First-principles data

| Formula | System | Functional | Remark | E − E_polar [meV per 8-atom cell] |
|---|---|---|---|---|
| NbOI2-structured monolayer NbOBr2 | at +4% biaxial strain, in a form with the cell's two metals shifted opposite ways, on the polar form's lattice | DFT (PBEsol) | not checked against measurements | 17.30 |
| NbOI2-structured monolayer NbOCl2 | in a form with the cell's two metals shifted opposite ways, on the polar form's lattice | DFT-LDA | not checked against measurements | 2.64 |